First-principles data

Ge$_{2}$C$_{3}$ in Imma, no. 74
functional: r2SCAN
density: 5.055 g/cm³
mean distance to the nearest neighbour: 1.778 Å
lattice constant a: 2.781 Å
lattice constant b: 2.957 Å
lattice constant c: 28.96 Å
mean distance from the C site to its 4 nearest neighbours: 1.806 Å

BaLaZr$_{2}$O$_{6}$ in P4/mmm, no. 123
functional: r2SCAN
density: 6.316 g/cm³
mean distance to the nearest neighbour: 2.246 Å
lattice constant a: 4.180 Å
lattice constant c: 8.346 Å
mean distance from the Zr site to its 6 nearest neighbours: 2.091 Å

In$_{3}$P$_{2}$Sb in P3m1, no. 156
functional: r2SCAN
density: 5.085 g/cm³
mean distance to the nearest neighbour: 2.600 Å
lattice constant a: 4.325 Å
lattice constant c: 10.65 Å
mean distance from the Sb site to its 4 nearest neighbours: 2.766 Å

V$_{6}$CN$_{5}$ in P-3m1, no. 164
functional: r2SCAN
density: 6.188 g/cm³
mean distance to the nearest neighbour: 2.041 Å
lattice constant a: 2.903 Å
lattice constant c: 14.26 Å
mean distance from the V site to its 6 nearest neighbours: 2.055 Å

Cd2SO in Pmc21
functional: PBEsol
density: 5.637 g/cm³
mean distance to the nearest neighbour: 2.279 Å
mean distance from S to its 4 nearest neighbours: 2.516 Å
mean distance from O to its 4 nearest neighbours: 2.215 Å

strontium monoxide (SrO) in P6$_{3}$/mmc, no. 194
functional: r2SCAN
density: 4.211 g/cm³
mean distance to the nearest neighbour: 2.471 Å
lattice constant a: 4.279 Å
lattice constant c: 5.153 Å
mean distance from the Sr site to its 5 nearest neighbours: 2.513 Å
expt.: SrO (cubic, Fm-3m): density = 5.1 g/cm³ (298 K)

ordered Hf$_{0.25}$Ti$_{0.75}$ in Cmcm, no. 63
functional: r2SCAN
density: 7.186 g/cm³
mean distance to the nearest neighbour: 2.931 Å
lattice constant a: 6.026 Å
lattice constant b: 10.41 Å
lattice constant c: 4.746 Å
mean distance from the Hf site to its 12 nearest neighbours: 2.984 Å

Ba$_{3}$CaN$_{2}$O in P4/mmm, no. 123
functional: r2SCAN
density: 4.782 g/cm³
mean distance to the nearest neighbour: 2.530 Å
lattice constant a: 4.004 Å
lattice constant c: 10.74 Å
mean distance from the Ca site to its 2 nearest neighbours: 2.289 Å

Cd2SeS in Cmmm
functional: r2SCAN
density: 4.903 g/cm³
mean distance to the nearest neighbour: 2.564 Å
lattice constant a: 10.14 Å
lattice constant b: 10.48 Å
lattice constant c: 4.281 Å
mean distance from S to its 4 nearest neighbours: 2.556 Å

TlPS$_{2}$Se$_{2}$ in P1, no. 1
functional: r2SCAN
density: 4.561 g/cm³
mean distance to the nearest neighbour: 2.194 Å
lattice constant a: 5.940 Å
lattice constant b: 5.947 Å
lattice constant c: 6.221 Å
mean distance from the Tl site to its 4 nearest neighbours: 2.650 Å

BaLaCu$_{2}$Ge$_{2}$ in P-3m1, no. 164
functional: r2SCAN
density: 6.311 g/cm³
mean distance to the nearest neighbour: 2.765 Å
lattice constant a: 4.271 Å
lattice constant c: 9.137 Å
mean distance from the La site to its 12 nearest neighbours: 3.231 Å

VAl in Pmma, no. 51
functional: r2SCAN
density: 4.585 g/cm³
mean distance to the nearest neighbour: 2.600 Å
lattice constant a: 4.393 Å
lattice constant b: 2.667 Å
lattice constant c: 4.816 Å
shortest distance from V to another atom: 2.557 Å

CuGeBiTe in R3m, no. 160
functional: r2SCAN
density: 6.864 g/cm³
mean distance to the nearest neighbour: 2.612 Å
lattice constant a: 4.337 Å
lattice constant c: 21.07 Å
mean distance from the Bi site to its 4 nearest neighbours: 2.765 Å

Li$_{2}$CdGeS$_{2}$Te$_{2}$ in Fmm2, no. 42
functional: r2SCAN
density: 4.168 g/cm³
mean distance to the nearest neighbour: 2.429 Å
lattice constant a: 8.176 Å
lattice constant b: 8.625 Å
lattice constant c: 11.71 Å
mean distance from the Li site to its 4 nearest neighbours: 2.581 Å

CaSrMgMoO₆ in F4̄3m, cubic
functional: r2SCAN
density: 4.752 g/cm³
mean distance to the nearest neighbour: 2.087 Å
lattice constant a: 7.834 Å
mean distance from the Ca site to its 12 nearest neighbours: 2.770 Å

MgZn$_{5}$S$_{4}$Se$_{2}$ in P3m1, no. 156
functional: r2SCAN
density: 4.176 g/cm³
mean distance to the nearest neighbour: 2.358 Å
lattice constant a: 3.904 Å
lattice constant c: 19.20 Å
mean distance from the Mg site to its 4 nearest neighbours: 2.454 Å

Y$_{3}$TiRu$_{4}$ in P4/mmm, no. 123
functional: r2SCAN
density: 8.237 g/cm³
mean distance to the nearest neighbour: 2.829 Å
lattice constant a: 3.284 Å
lattice constant c: 13.44 Å
mean distance from the Ti site to its 8 nearest neighbours: 2.726 Å

Cs$_{4}$Au$_{2}$SbAs in Amm2, no. 38
functional: r2SCAN
density: 5.862 g/cm³
mean distance to the nearest neighbour: 3.118 Å
lattice constant a: 7.038 Å
lattice constant b: 11.45 Å
lattice constant c: 7.893 Å
mean distance from the As site to its 2 nearest neighbours: 2.493 Å

Cd7S4Te2Se in Imm2
functional: HSE06
density: 5.197 g/cm³
mean distance to the nearest neighbour: 2.601 Å
lattice constant a: 4.324 Å
lattice constant b: 30.27 Å
lattice constant c: 6.099 Å
mean distance from Se to its 4 nearest neighbours: 2.653 Å

CaTlInBr$_{3}$Cl in Cm, no. 8
functional: r2SCAN
density: 4.339 g/cm³
mean distance to the nearest neighbour: 2.908 Å
lattice constant a: 14.14 Å
lattice constant b: 4.256 Å
lattice constant c: 9.062 Å
β of the conventional cell: 117.1 °

Ba2HgCu in R3m
functional: r2SCAN
density: 5.495 g/cm³
mean distance to the nearest neighbour: 3.085 Å
lattice constant a: 4.707 Å
mean distance from the Hg site to its 3 nearest neighbours: 2.717 Å

La4In3Ga in R-3m
functional: r2SCAN
density: 6.727 g/cm³
mean distance to the nearest neighbour: 3.319 Å
lattice constant a: 5.534 Å
lattice constant c: 27.08 Å
mean distance from the In site to its 8 nearest neighbours: 3.412 Å

ZnLi$_{2}$SiS$_{4}$ in Pmn2$_{1}$, no. 31
functional: r2SCAN
density: 2.534 g/cm³
mean distance to the nearest neighbour: 2.217 Å
lattice constant a: 7.330 Å
lattice constant b: 6.804 Å
lattice constant c: 6.190 Å
mean distance from the Li site to its 4 nearest neighbours: 2.415 Å

TaNb$_{3}$RuN$_{5}$ in P3m1, no. 156
functional: PBEsol
density: 9.906 g/cm³
mean distance to the nearest neighbour: 2.172 Å
lattice constant a: 2.932 Å
lattice constant c: 14.20 Å
mean distance from the Ru site to its 6 nearest neighbours: 2.290 Å

GaIn$_{2}$P$_{3}$ in Imm2, no. 44
functional: PBEsol
density: 4.619 g/cm³
mean distance to the nearest neighbour: 2.420 Å
lattice constant a: 4.043 Å
lattice constant b: 12.15 Å
lattice constant c: 5.743 Å
mean distance from the In site to its 4 nearest neighbours: 2.536 Å

BaNiCu2 in R-3m
functional: r2SCAN
density: 6.522 g/cm³
mean distance to the nearest neighbour: 2.578 Å
lattice constant a: 4.180 Å
lattice constant c: 16.31 Å
mean distance from the Ba site to its 14 nearest neighbours: 3.453 Å

In3Al3P5Bi in Cm
functional: HSE06
density: 4.429 g/cm³
mean distance to the nearest neighbour: 2.448 Å
lattice constant a: 15.23 Å
lattice constant b: 4.102 Å
lattice constant c: 9.824 Å
β of the conventional cell: 105.4 °

SrThF$_{6}$ in Fm-3m, no. 225
functional: r2SCAN
density: 3.568 g/cm³
mean distance to the nearest neighbour: 2.260 Å
lattice constant a: 9.311 Å
mean distance from the Sr site to its 6 nearest neighbours: 2.417 Å

Ba$_{4}$PC in P2/m, no. 10
functional: r2SCAN
density: 3.552 g/cm³
mean distance to the nearest neighbour: 2.923 Å
lattice constant a: 7.793 Å
lattice constant b: 4.435 Å
β of the conventional cell: 103.9 °
mean distance from the C site to its 6 nearest neighbours: 2.902 Å

TlInBr$_{3}$ in R3, no. 146
functional: PBEsol
density: 5.253 g/cm³
mean distance to the nearest neighbour: 2.856 Å
lattice constant a: 7.847 Å
lattice constant c: 19.88 Å
mean distance from Br to its nearest neighbour: 2.702 Å

Al$_{5}$NAs$_{2}$PSb in Cm, no. 8
functional: r2SCAN
density: 3.689 g/cm³
mean distance to the nearest neighbour: 2.238 Å
lattice constant a: 20.24 Å
lattice constant b: 3.857 Å
lattice constant c: 5.399 Å
β of the conventional cell: 105.3 °

Ba2Ge in Fm-3m
functional: r2SCAN
density: 4.484 g/cm³
mean distance to the nearest neighbour: 3.469 Å
lattice constant a: 8.012 Å
mean distance from the Ba site to its 4 nearest neighbours: 3.469 Å